Task: estimate the PBE result for RbYMo₂O₆ (P4/mmm, #123).
Answer: density 6.098 g/cm³, mean distance to the nearest neighbour 2.139 Å, lattice constant a 4.003 Å, lattice constant c 7.858 Å and mean distance from the Mo site to its 6 nearest neighbours 1.998 Å

Task: estimate the rVV10 result for 2H-cadmium(II) iodide.
Answer: density 5.550 g/cm³, mean distance to the nearest neighbour 3.043 Å, lattice constant a 4.312 Å, lattice constant c 6.804 Å and shortest distance from Cd to another atom 3.043 Å
As measured, CdI2 (P-3m1) has a density of 5.67 g/cm³ (α (C6)) and a = 4.2, c = 6.84 Å (CdI2 type).

Task: estimate the PBEsol result for Ruddlesden-Popper strontium orthostannate (I4/mmm, #139).
Answer: density 5.750 g/cm³, mean distance to the nearest neighbour 2.137 Å, lattice constant a 4.065 Å, lattice constant c 12.51 Å and mean distance from the Sn site to its 6 nearest neighbours 2.043 Å
As measured, it has a = 4.037, c = 12.53 Å (K2MgF4 type).

Task: estimate the r2SCAN result for BaAs₂ (P6/mmm, #191).
Answer: density 5.547 g/cm³, mean distance to the nearest neighbour 2.957 Å, lattice constant a 4.617 Å, lattice constant c 4.656 Å and mean distance from the As site to its 3 nearest neighbours 2.666 Å

Task: estimate the PBE result for Sc3BTl (Pm-3m).
Answer: density 5.631 g/cm³, mean distance to the nearest neighbour 2.540 Å, lattice constant a 4.691 Å and mean distance from the Tl site to its 12 nearest neighbours 3.317 Å
Experimentally, it has a = 4.52 Å (antiperovskite).

Task: estimate the PBEsol result for Sc₃GaAlN₅ (Cm, #8).
Answer: density 4.846 g/cm³, mean distance to the nearest neighbour 2.125 Å, lattice constant a 10.12 Å, lattice constant b 3.076 Å, lattice constant c 7.551 Å and β of the conventional cell 118.4 °

Q: What does PBEsol give for La₂ScGaO₆ (P4/mmm, #123)?
A: The density is 6.590 g/cm³, the mean distance to the nearest neighbour is 2.107 Å, the lattice constant a is 3.968 Å, the lattice constant c is 7.818 Å and the mean distance from the Sc site to its 6 nearest neighbours is 1.998 Å.

Task: estimate the PBEsol result for MgHgO2 (P3m1).
Answer: density 7.407 g/cm³, mean distance to the nearest neighbour 2.029 Å, lattice constant a 3.373 Å, lattice constant c 5.844 Å and mean distance from the Hg site to its 4 nearest neighbours 2.247 Å